At the r²SCAN with HSE06 band edges level, a film of NiTi on SiO2 (remark: a learned potential made the glass; doubtful) shows a hole barrier of 5.37 eV.
At the HSE06 + spin-orbit coupling level, the InxAl1−xAs (x = 0.5625)/In0.6875Ga0.3125As0.3125P0.6875 heterojunction grown on InP(001) shows an electron barrier from the first layer into the second of -0.199 eV, a hole barrier from the first layer into the second of -0.00787 eV, a calculated first layer's gap of 1.29 eV and a calculated second layer's gap of 1.09 eV.
According to r²SCAN+rVV10 with HSE06 band edges, Ca(OH)2 on GaSe (remark: this method failed a lab check: barrier for holes) has a hole barrier from the lower sheet into the upper of -0.210 eV.
At the r²SCAN level, Ba6SbP3 in P21/m shows a density of 4.26 g/cm³, an energy above competing phases of 3 meV/atom and a cohesive energy of 3.75 eV/atom.
According to r²SCAN+rVV10 with HSE06 band edges, P63/mmc YSF(0001) on F-43m InP(111)B has a valence offset (film less substrate) of -1.90 eV and a conduction offset (film less substrate) of 0.250 eV.
According to r²SCAN+rVV10, SiO2(001) [I-42d] on top of GaP(100) [F-43m] has a shortest distance across of 1.67 Å.
According to r²SCAN+rVV10, Pt(100) [Fm-3m] on top of CuInO2(11-20) [R-3m] (remark: this method failed a lab check: work of separation) has a work of separation of 1.95 J/m².
According to HSE06 with r²SCAN's spin-orbit shift, BiTeI/WSe2 bilayer has a calculated lower sheet's gap of 1.72 eV and a calculated upper sheet's gap of 1.17 eV.